{"formula": "TaWN2", "sg": "P-6m2", "case": "(11-20) surface, 4.4 Å film", "xc": "r2SCAN", "work function φ [eV]": 4.04}
{"formula": "cadmium dichloride", "case": "ultrathin sheet", "xc": "r2SCAN", "electron affinity χ [eV]": 3.58}